grain boundary diffusion of Ni along the Σ5 (210)[001] symmetric tilt grain boundary in fcc Cu by r2SCAN meta-GGA (remark: this method missed its lab check; may depend on the cell's width) -> migration energy of the substitutional nickel–copper vacancy complex along [001] 0.49 eV